| Formula | Symmetry | System | Functional | Remark | Result |
|---|---|---|---|---|---|
| In$_{2}$SSe$_{2}$ | C2/m, no. 12 | two-dimensional structure, layer count 2 | HISS | - | electron affinity χ 4.4 eV |
| CsVCl6 | C2/m | (010) surface, 13.8 Å film | r2SCAN+SOC | doubtful: it includes the strain energy of another functional's geometry | surface energy per unit area 0.1 J m⁻² |
| Ba$_{3}$MgLa$_{3}$Se$_{8}$ | R$\bar{3}$m, no. 166 | neutral La vacancy (V$_{\mathrm{La}}$), 30-atom supercell, elemental reference states | r2SCAN+SOC | doubtful: it includes the strain energy of another functional's geometry | formation energy E$_{f}$ 5.2 eV |
| NbOBrI2 | C2/m | Zr substituting for Nb, 1 in 6 | r2SCAN+rVV10 | - | a-axis length 14.20 Å; cell length b 3.830 Å; c 12.25 Å; mean distance between the dopant and its 2 nearest neighbours 2.022 Å; change in average atomic volume 1.437 % |